Simulation summary

a freestanding (100)-oriented antipolar Pbca Hf₀.₅Zr₀.₅O₂ thin film with a thickness of 3 cation layers (orientation given in the axes of a 10.0 × 5.2 × 5.1 Å cell, Hf planes alternating with Zr planes, both faces clean) was studied in r²SCAN+rVV10 (remark: not checked against measurements; it may have no barrier to the lower form; only metastable), where its separation of cation layers 1 and 2 (layer 1 at the face with the higher vacuum level) equals 2.672 angstrom and its separation of cation layers 2 and 3 (layer 1 at the face with the higher vacuum level) equals 2.300 angstrom.

Within ωB97M-V//PBE0-D3(BJ), the gas-phase reaction Mg(NEtMe)2 + NH3 → Mg(NH2)(NEtMe) + HNEtMe (remark: not checked against measurements; the saddle lies below the separated products; the reactants first form a complex; the barrier from the reactants' complex may be much higher) is found to have a HTS − ΣH(separated reactants) at 298 K, one step of -51.2 kJ mol⁻¹, a Δ‡G (one step, 298 K, 1 bar, from separated reactants) of -6 kJ mol⁻¹, a Δ‡G (one step, 500 K, 1 bar, from separated reactants) of 26 kJ mol⁻¹ and a Δ‡G (one step, 700 K, 1 bar, from separated reactants) of 56 kJ mol⁻¹.

the aqueous equilibrium [Al(C2O4)(H2O)4]⁺ ⇌ [Al(C2O4)(OH)(H2O)3] + H⁺ (ligand, in any protonation state: oxalate) was studied in LC-ωPBE-D3(BJ)/SMD//B3LYP-D4 with no outer waters and a literature proton hydration energy (remark: the same calculation in ωB97M-V/SMD missed its lab check; the method's mean absolute error on like measurements is 4.1 log units), where its acid dissociation exponent at 25 °C equals 1.8.

SiI3 adsorbed on Si-terminated NiSi2(111) was studied in optB88-vdW//rev-vdW-DF2 (remark: the same calculation in rev-vdW-DF2 missed its lab check; some starts fell apart, so it may be short-lived), where its energy of formation from HI(g), SiH₄(g) and H₂(g) equals -3.55 eV.